Crystal; Symmetry; Functional; Long-wavelength refractive index; Electronic dielectric constant; n(589 nm); Birefringence in the long-wavelength limit; Birefringence Δn at 589 nm; Abbe's number
V(PO4)(OH); C2/c; r²SCAN+U shifted to the HSE06 gap; 1.98; 3.92; 2.06; 0.128; 0.157; 15
CsLaCoO4; P2_1/m, No. 11; r²SCAN+U shifted to the HSE06 gap; 1.90; 3.62; 1.98; 0.129; 0.156; 14